Hg2GeSe4 (space group I-4, No. 82) was studied in r²SCAN, where its formation energy equals -0.3 eV per atom. Within r²SCAN, the TiNiRh2(010) surface (space group Cmcm, No. 63) is found to have a specific surface energy of 2.4 J/m2.